Au3Cu2Ag [C2/m, no. 12] by MS1 (remark: doubtful: it includes the strain energy of another functional's geometry) -> E_form -0.06 eV atom⁻¹
Ga2Al2P3Sb [Cm, no. 8] by DFT-HSE06 -> theoretical density 3.781 g/cm3, mean nearest-neighbour (NN) spacing 2.397 Å, unit-cell parameter a 13.22 Å, lattice parameter b 3.984 Å, lattice parameter c 6.910 Å, cell angle beta (conventional cell) 99.96 degrees